First-principles data

r2SCAN+rVV10 run on Ca2Ir intermetallic [#140] finished: energy width of the hyperbolic regime = 0.00 eV, chroma √(a*² + b*²) = 3, L* colour parameter = 70, CIE a* = 3, b* value = 2, smallest principal plasma frequency ħω_p = 3.47 eV
DFT-r2SCAN run on CaPdIn4 intermetallic [#63] finished: energy width of the hyperbolic regime = 0.00 eV, chroma √(a*² + b*²) = 3, L* colour parameter = 86, CIE a* = 1, b* value = 3, smallest principal plasma frequency ħω_p = 4.54 eV
DFT-r2SCAN run on ZrCu5 [F-43m] finished: energy width of the hyperbolic regime = 0.00 eV, chroma √(a*² + b*²) = 4, L* colour parameter = 81, CIE a* = 3, b* value = 3, smallest principal plasma frequency ħω_p = 4.07 eV
DFT-r2SCAN run on YHCl [R-3m] finished: energy width of the hyperbolic regime = 0.13 eV, chroma √(a*² + b*²) = 3, L* colour parameter = 62, CIE a* = 1, b* value = 3, α_sol (flat surface) = 70 %
DFT-r2SCAN run on ScCu4Sn [F-43m] finished: energy width of the hyperbolic regime = 0.00 eV, chroma √(a*² + b*²) = 7, L* colour parameter = 87, CIE a* = 0.00, b* value = 7, smallest principal plasma frequency ħω_p = 4.02 eV
DFT-r2SCAN run on CaIn7Sn [Cm] finished: energy width of the hyperbolic regime = 0.00 eV, chroma √(a*² + b*²) = 1, L* colour parameter = 92, CIE a* = 1, b* value = 0.00, smallest principal plasma frequency ħω_p = 5.06 eV
r2SCAN+rVV10 run on CaCuGa intermetallic [#62] finished: energy width of the hyperbolic regime = 0.00 eV, chroma √(a*² + b*²) = 2, L* colour parameter = 81, CIE a* = -2, b* value = 0.00, smallest principal plasma frequency ħω_p = 3.55 eV
DFT-r2SCAN run on calcium yttrium nickel arsenide (CaYNi2As2) [#194] finished: energy width of the hyperbolic regime = 0.14 eV, chroma √(a*² + b*²) = 16, L* colour parameter = 72, CIE a* = -8, b* value = 14, smallest principal plasma frequency ħω_p = 0.92 eV
DFT-r2SCAN run on yttrium scandium selenide (YScSe2) [#194] finished: energy width of the hyperbolic regime = 0.00 eV, chroma √(a*² + b*²) = 2, L* colour parameter = 56, CIE a* = 1, b* value = -1, smallest principal plasma frequency ħω_p = 3.06 eV
r2SCAN+rVV10 run on Lu2Cd3Sn3 intermetallic [#166] finished: energy width of the hyperbolic regime = 0.00 eV, chroma √(a*² + b*²) = 4, L* colour parameter = 88, CIE a* = -1, b* value = 4, smallest principal plasma frequency ħω_p = 4.75 eV
DFT-r2SCAN run on MgZnGa intermetallic [#62] finished: energy width of the hyperbolic regime = 0.00 eV, chroma √(a*² + b*²) = 4, L* colour parameter = 86, CIE a* = -2, b* value = -3, smallest principal plasma frequency ħω_p = 4.52 eV
DFT-r2SCAN run on yttrium cobalt boride (YCo4B4) [#137] finished: energy width of the hyperbolic regime = 0.00 eV, chroma √(a*² + b*²) = 7, L* colour parameter = 81, CIE a* = -2, b* value = 6, smallest principal plasma frequency ħω_p = 1.42 eV
DFT-r2SCAN run on Zr2SeS2 [#12] finished: energy width of the hyperbolic regime = 0.00 eV, chroma √(a*² + b*²) = 16, L* colour parameter = 58, CIE a* = 15, b* value = 7, smallest principal plasma frequency ħω_p = 3.03 eV
DFT-r2SCAN run on SrPt2Al2 intermetallic [#129] finished: energy width of the hyperbolic regime = 0.00 eV, chroma √(a*² + b*²) = 8, L* colour parameter = 85, CIE a* = -2, b* value = 8, smallest principal plasma frequency ħω_p = 3.54 eV
DFT-r2SCAN run on yttrium copper silicide (YCuSi2) [#63] finished: energy width of the hyperbolic regime = 0.00 eV, chroma √(a*² + b*²) = 4, L* colour parameter = 80, CIE a* = -2, b* value = 4, smallest principal plasma frequency ħω_p = 2.42 eV
DFT-r2SCAN run on Li2Mg2HgCd5 intermetallic [#11] finished: energy width of the hyperbolic regime = 0.00 eV, chroma √(a*² + b*²) = 1, L* colour parameter = 92, CIE a* = -1, b* value = 0.00, smallest principal plasma frequency ħω_p = 5.98 eV
DFT-r2SCAN run on Sr2Cd2Zn intermetallic [#71] finished: energy width of the hyperbolic regime = 0.00 eV, chroma √(a*² + b*²) = 9, L* colour parameter = 84, CIE a* = 2, b* value = 9, smallest principal plasma frequency ħω_p = 3.27 eV
DFT-r2SCAN run on magnesium platinum zinc germanide (Mg3Pt3ZnGe3) [#156] finished: energy width of the hyperbolic regime = 0.17 eV, chroma √(a*² + b*²) = 13, L* colour parameter = 71, CIE a* = 13, b* value = 3, smallest principal plasma frequency ħω_p = 1.75 eV
DFT-r2SCAN run on BaMg5 intermetallic [#191] finished: energy width of the hyperbolic regime = 0.00 eV, chroma √(a*² + b*²) = 2, L* colour parameter = 89, CIE a* = 0.00, b* value = 1, smallest principal plasma frequency ħω_p = 4.13 eV
DFT-r2SCAN run on ordered AuGa0.5Al1.5 [#160] finished: energy width of the hyperbolic regime = 0.00 eV, chroma √(a*² + b*²) = 22, L* colour parameter = 66, CIE a* = 22, b* value = -4, smallest principal plasma frequency ħω_p = 7.50 eV
DFT-r2SCAN run on BaZnPb3 intermetallic [#221] finished: energy width of the hyperbolic regime = 0.00 eV, chroma √(a*² + b*²) = 5, L* colour parameter = 85, CIE a* = 0.00, b* value = 5, smallest principal plasma frequency ħω_p = 5.21 eV
DFT-r2SCAN run on molybdenum aluminum boride (MoAlB3) [#63] finished: energy width of the hyperbolic regime = 0.00 eV, chroma √(a*² + b*²) = 8, L* colour parameter = 80, CIE a* = 0.00, b* value = 8, smallest principal plasma frequency ħω_p = 2.98 eV
DFT-r2SCAN run on strontium gallium carbide (SrGaC3) [#191] finished: energy width of the hyperbolic regime = 0.00 eV, chroma √(a*² + b*²) = 10, L* colour parameter = 68, CIE a* = 3, b* value = -10, smallest principal plasma frequency ħω_p = 1.93 eV
DFT-r2SCAN run on SrBi2 intermetallic [#63] finished: energy width of the hyperbolic regime = 0.73 eV, chroma √(a*² + b*²) = 7, L* colour parameter = 76, CIE a* = 7, b* value = 0.00, smallest principal plasma frequency ħω_p = 1.43 eV